| formula | space group | case | functional | remark | result |
|---|---|---|---|---|---|
| Rh3Al | Pm-3m | - | DFT-HSE06 | - | DOS within ~0.2 eV of E_F 0.540 states/eV per atom; ⟨v_F⟩ 5.118 10⁵ m/s |
| trigonal Se | - | -2.25% biaxial strain in the (10-10) plane | HSE06+D3 | - | lowest zone-center optical phonon frequency (negative if imaginary) 88.66 cm-1 |
| rhombohedral CaNiLiGa | R3m, rhombohedral | - | DFT-PBEsol | - | C33 50.25 GPa; C44 19.83 GPa; Hill-averaged Poisson ratio 0.303; polycrystalline P-wave velocity 4.434 km/s; speed of sound (shear waves, polycrystal) 2.356 km/s; Debye temperature (elastic) 297.7 K |
| cubic Rh₂CuPb | Fm3̄m, cubic | - | DFT-r2SCAN | without LO-TO splitting | ω_max(Γ) 183 cm-1 |
| trigonal LaAgCdSb₂ | P3m1, trigonal | - | DFT-PBEsol | - | volume per atom 27.5 Å^3/atom |
| tetragonal VZn₃Cu₂ | P4/mmm, tetragonal | - | DFT-r2SCAN | - | phonon-limited basal-plane resistivity at 300 K 9.444 μΩ·cm; phonon resistivity ρ_ph parallel to c at T = 300 K 17.56 μΩ·cm; electronic MFP λ_e (T = 300 K) 10.47 nm |
| tetragonal Rb₂CdF₂Cl₂ | I4/mmm, tetragonal | at 3 GPa | PET-MAD-S 1.6+D3(BJ) (machine-learned potential) | - | lowest zone-center optical phonon frequency (negative if imaginary) 60.35 cm-1 |
| rhombohedral La₂SbTe | R3m, rhombohedral | - | rSCAN | - | enthalpy of formation -1.63 eV/atom |
| tetragonal Au₂CuPS₄ | I4̄, tetragonal | - | DFT-PBEsol | - | volume per atom 19.0 Å^3/atom |
| cubic Rb₂SnH₆ | Fm3̄m, cubic | - | AM05 | - | calculated minimum vertical band gap 1.749 eV |
| hexagonal WZrMo₂S₈ | P6̄m2, hexagonal | - | vdW-DF2 | - | volume per atom 21.1 Å^3/atom |
| monoclinic Zr₅W | C2/m, monoclinic | - | DFT-PBEsol | - | Debye temperature (elastic) 266.4 K |